Computed values

Q: What does HSE06 + SOC give for holes in Cu3AsO4 (space group I-42m)?
A: The thermoelectric power at 600 K and a carrier density of 1e+18 cm⁻³ is -275 μV/K, the thermoelectric power at 600 K and a carrier density of 1e+19 cm⁻³ is -24 μV/K, the thermoelectric power at 600 K and a carrier density of 1e+20 cm⁻³ is 418 μV/K and the thermoelectric power at 600 K and a carrier density of 1e+21 cm⁻³ is 243 μV/K.

Task: estimate the r2SCAN + SOC result for free holes in ordered Bi$_2$Te$_{2.5}$S$_{0.5}$ (space group Cm, no. 8) (remark: The undoped crystal's own electrons and holes change the coefficient by 10 μV/K or more up to 10¹⁹ per cm³ at 300 K, up to 10²⁰ at 600 K and up to 10²⁰ at 900 K, and the second set's often at heavier doping and lower temperature too. Those values hang on the gap, and on giving electrons and holes the same relaxation time. r2SCAN usually makes a gap too narrow. HSE06 gives these bands a gap of 0.04 eV).
Answer: thermoelectric power at 600 K and a carrier density of 1e+18 cm⁻³ 2 μV/K and thermoelectric power at 600 K and a carrier density of 1e+21 cm⁻³ 72 μV/K

Q: What does HSE06 + SOC give for electrons in MgZn4Se5 (space group P3m1)?
A: The thermoelectric power at 600 K and a carrier density of 1e+18 cm⁻³ is -335 μV/K, the thermoelectric power at 600 K and a carrier density of 1e+19 cm⁻³ is -152 μV/K and the thermoelectric power at 600 K and a carrier density of 1e+20 cm⁻³ is -49 μV/K.

Q: What does r2SCAN + SOC give for free holes in Ba$_2$BiS$_5$Sb (space group Cmc2$_1$, no. 36) (remark: The undoped crystal's own electrons and holes change the coefficient by 10 μV/K or more up to 10²⁰ per cm³ at 300 K, up to 10²⁰ at 600 K and up to 10²⁰ at 900 K, and the second set's often at heavier doping and lower temperature too. Those values hang on the gap, and on giving electrons and holes the same relaxation time. r2SCAN can close a real gap. HSE06 gives these bands a gap of 0.22 eV)?
A: The thermoelectric power at 600 K and a carrier density of 1e+21 cm⁻³ is 30 μV/K.

Q: What does HSE06 + SOC give for CB electrons in Ga$_2$Hf (space group I4$_1$/amd, no. 141)?
A: The thermoelectric power at 600 K and a carrier density of 1e+20 cm⁻³ is 8 μV/K.

Task: estimate the HSE06 + SOC result for free holes in InSe$_3$Te (space group P2$_1$/m, no. 11).
Answer: thermoelectric power at 600 K and a carrier density of 1e+18 cm⁻³ 6 μV/K and thermoelectric power at 600 K and a carrier density of 1e+19 cm⁻³ 6 μV/K

Q: What does r2SCAN + SOC give for CB electrons in Al$_{12}$CaO$_{27}$Si$_4$ (space group P$\bar{3}$, no. 147)?
A: The thermoelectric power at 600 K and a carrier density of 1e+21 cm⁻³ is -9 μV/K.

Q: What does HSE06 + SOC give for free holes in As$_4$Cd$_2$SiSn (space group I$\bar{4}$2m, no. 121)?
A: The thermoelectric power at 600 K and a carrier density of 1e+18 cm⁻³ is -60 μV/K, the thermoelectric power at 600 K and a carrier density of 1e+19 cm⁻³ is 253 μV/K, the thermoelectric power at 600 K and a carrier density of 1e+20 cm⁻³ is 213 μV/K and the thermoelectric power at 600 K and a carrier density of 1e+21 cm⁻³ is 94 μV/K.

Task: estimate the HSE06 + SOC result for free holes in BaF$_4$ (space group P2$_1$/m, no. 11).
Answer: thermoelectric power at 600 K and a carrier density of 1e+18 cm⁻³ 831 μV/K, thermoelectric power at 600 K and a carrier density of 1e+19 cm⁻³ 633 μV/K, thermoelectric power at 600 K and a carrier density of 1e+20 cm⁻³ 434 μV/K and thermoelectric power at 600 K and a carrier density of 1e+21 cm⁻³ 235 μV/K

Q: What does HSE06 + SOC give for holes in CdC4N2H4Cl2 (space group C2/m)?
A: The thermoelectric power at 600 K and a carrier density of 1e+18 cm⁻³ is 741 μV/K, the thermoelectric power at 600 K and a carrier density of 1e+19 cm⁻³ is 543 μV/K, the thermoelectric power at 600 K and a carrier density of 1e+20 cm⁻³ is 346 μV/K and the thermoelectric power at 600 K and a carrier density of 1e+21 cm⁻³ is 158 μV/K.

Task: estimate the r2SCAN + SOC result for holes in Bi2W2O9 (space group Pbcn).
Answer: thermoelectric power at 600 K and a carrier density of 1e+18 cm⁻³ 783 μV/K, thermoelectric power at 600 K and a carrier density of 1e+19 cm⁻³ 584 μV/K, thermoelectric power at 600 K and a carrier density of 1e+20 cm⁻³ 387 μV/K and thermoelectric power at 600 K and a carrier density of 1e+21 cm⁻³ 200 μV/K

Task: estimate the r2SCAN + SOC result for CB electrons in NO$_6$Ta$_3$ (space group Cm, no. 8).
Answer: thermoelectric power at 600 K and a carrier density of 1e+21 cm⁻³ -34 μV/K